DFT results

crystal & system & theory & remark & result \\
\hline
alpha-cristobalite SiO$_{2}$ (101) surface carrying 4.9 × 10¹⁴ single silanols/cm² & band of the Ga-O stretch of OH bonded to Ga (one mode per cell) at the reacting site after the step Ga-O-H* + HfCl4 → Ga-O-HfCl3* + HCl (earlier: GaMe3 binds at O-H and loses Me as CH4, then H2O replaces the grafted group's Me with OH, releasing CH4 (twice)), 1.6 nm² cell & GGA-PBEsol & not checked against measurements; another conformer than in r2SCAN+rVV10; the product may have lower forms; less sure, as it couples to atoms that were held; rough, from few k-points & in-plane IR intensity per cell (x + y) 390 km/mol \\
H-terminated Si(110) (apart from the reaction site) & band of the bend of SiH bonded to three Si (4 modes per cell) beside the reacting site before the step PH3(g) → PH2* + H* (at two bonded surface atoms (bare Ge and bare Ge)), 1.3 nm² cell & r2SCAN+rVV10 & not checked against measurements & IR intensity per cell with the field normal to the surface 1.8 km/mol \\